Simulation summary

compound & symmetry & functional & Debye temperature from elastic constants [K] \\
\hline
Mo$_{5}$Al & C2/m & DFT-PBEsol & 462.4 \\
BaAgZn$_{2}$ & R3m & DFT-PBEsol & 178.8 \\
SrInAlTe$_{4}$ & P4/nbm & DFT-PBEsol & 172.6 \\
LaZn$_{3}$Ge & Fmm2 & DFT (r2SCAN) & 342.3 \\